{"compound": "monoclinic HfO2", "space_group": "P21/c, No. 14", "system": "hydrogen interstitial paired with hafnium-site calcium, net spin 0 μB at charge +1 and 1 μB at charge 0, in a metastable form at charge 0", "method": "DD-r2SCAN", "remark": "one charge is never the lowest (negative U); such values missed their lab check", "vertical emission energy for radiative electron capture at charge state +1 [eV]": 0.61}
{"compound": "quartz (SiO2)", "space_group": "P3221, No. 154", "system": "silicon-site phosphorus paired with silicon-site boron, net spin 1 μB at charge +1 and 0 μB at charge 0, in a metastable form at charge 0", "method": "hybrid DFT (HSE06)", "remark": "such energies were too low in their lab check", "vertical emission energy for radiative electron capture at charge state +1 [eV]": 5.51, "vertical optical ionization energy, hole to the valence band, initial charge state +1 [eV]": 2.31}
{"compound": "c-In2O3", "system": "missing indium atom paired with indium-site zinc, on the In site with 6 O neighbours at a mean 2.18 Å and the In site with 6 O neighbours at a mean 2.19 Å, net spin 3 μB at charge +1 and 2 μB at charge 0", "method": "HISS", "remark": "the same atoms are lower as another defect; the spin is unsure; the host also self-traps holes; such values missed their lab check", "vertical photoluminescence energy for hole capture at charge 0 [eV]": 0.11, "vertical optical ionization energy, hole to the valence band, initial charge state +1 [eV]": 2.55}
{"compound": "monoclinic ZrO2", "space_group": "P21/c", "system": "interstitial C, net spin 0 μB at charge +4 and 1 μB at charge +3, in a metastable form at charge +3", "method": "DFT (r2SCAN)", "remark": "one charge is never the lowest (negative U); such energies were too low in their lab check", "vertical emission energy for radiative electron capture at charge state +4 [eV]": 0.52, "vertical photoionisation energy for electron release from charge state +3 [eV]": 3.79}
{"compound": "zinc blende GaAs", "space_group": "F-43m, No. 216", "system": "missing gallium atom paired with gallium-site tin, net spin 1 μB at charge -1 and 0 μB at charge -2", "method": "DD-r2SCAN", "remark": "such values missed their lab check", "vertical emission energy for radiative electron capture at charge state -1 [eV]": 0.60, "vertical optical ionization energy, hole to the valence band, initial charge state -1 [eV]": 0.75}
{"compound": "wurtzite GaN", "space_group": "P63mc", "system": "Mn on Ga's site next to S on N's site, net spin 3 μB at charge +2 and 4 μB at charge +1", "method": "DD-r2SCAN", "remark": "the pair isn't bound at some charges; such values missed their lab check", "vertical emission energy for radiative electron capture at charge state +2 [eV]": 2.61, "vertical optical ionization energy, hole to the valence band, initial charge state +2 [eV]": 1.08}
{"compound": "beta-Si3N4", "space_group": "P63/m, No. 176", "system": "hydrogen interstitial paired with a missing nitrogen atom, on the N site with 3 Si neighbours at a mean 1.73 Å, net spin 0 μB at charge 0 and 1 μB at charge -1, in a metastable form at charge -1", "method": "HISS", "remark": "one charge is never the lowest (negative U); such values missed their lab check", "vertical emission energy for radiative electron capture at charge state 0 [eV]": 0.33, "vertical photoionisation energy for electron release from charge state -1 [eV]": 2.17, "vertical photoluminescence energy for hole capture at charge -1 [eV]": 4.46, "vertical optical ionization energy, hole to the valence band, initial charge state 0 [eV]": 6.29}
{"compound": "wurtzite ZnO", "space_group": "P63mc, No. 186", "system": "oxygen-site tellurium, net spin 1 μB at charge +1 and 0 μB at charge 0", "method": "HISS", "remark": "such values missed their lab check", "vertical emission energy for radiative electron capture at charge state +1 [eV]": 1.43, "vertical photoionisation energy for electron release from charge state 0 [eV]": 2.86, "vertical photoluminescence energy for hole capture at charge 0 [eV]": 0.61, "vertical optical ionization energy, hole to the valence band, initial charge state +1 [eV]": 2.03}
{"compound": "cubic InP", "space_group": "F-43m, No. 216", "system": "indium-site copper, net spin 2 μB at charge 0 and 1 μB at charge -1", "method": "DFT (r2SCAN)", "remark": "such energies were too low in their lab check", "vertical emission energy for radiative electron capture at charge state 0 [eV]": 0.73, "vertical photoionisation energy for electron release from charge state -1 [eV]": 0.87, "vertical photoluminescence energy for hole capture at charge -1 [eV]": 0.16, "vertical optical ionization energy, hole to the valence band, initial charge state 0 [eV]": 0.30}
{"compound": "wurtzite AlN", "system": "missing nitrogen atom paired with aluminum-site calcium, net spin 0 μB at charge +2 and 1 μB at charge +1", "method": "DD-r2SCAN", "remark": "such values missed their lab check", "vertical emission energy for radiative electron capture at charge state +2 [eV]": 3.50, "vertical photoionisation energy for electron release from charge state +1 [eV]": 5.91, "vertical photoluminescence energy for hole capture at charge +1 [eV]": 0.74, "vertical optical ionization energy, hole to the valence band, initial charge state +2 [eV]": 3.15}
{"compound": "4H-SiC", "system": "missing carbon atom paired with silicon-site phosphorus, on the hexagonal site of Si and the quasi-cubic site of C, net spin 1 μB at charge 0 and 0 μB at charge -1", "method": "HISS", "remark": "such values missed their lab check", "vertical emission energy for radiative electron capture at charge state 0 [eV]": 0.24, "vertical photoionisation energy for electron release from charge state -1 [eV]": 1.50, "vertical photoluminescence energy for hole capture at charge -1 [eV]": 2.18, "vertical optical ionization energy, hole to the valence band, initial charge state 0 [eV]": 3.44}
{"compound": "ordered Hf0.5Zr0.5O2", "space_group": "Pc, No. 7", "system": "hydrogen interstitial paired with hafnium-site tungsten, net spin 1 μB at charge +2 and 2 μB at charge +1, in a metastable form at charge +2", "method": "DD-r2SCAN", "remark": "the pair isn't bound at some charges; such values missed their lab check", "vertical emission energy for radiative electron capture at charge state +2 [eV]": 2.13, "vertical photoionisation energy for electron release from charge state +1 [eV]": 3.95}